WMo3O12 (space group #1)
functional: PBEsol
mass per unit volume: 5.157 g/cm3
lattice parameter a: 5.211 Å
unit-cell edge length b: 5.290 Å
unit-cell edge length c: 7.753 Å
average nearest-neighbor distance around W (CN = 6): 1.930 Å
average nearest-neighbor distance around Mo (CN = 6): 1.931 Å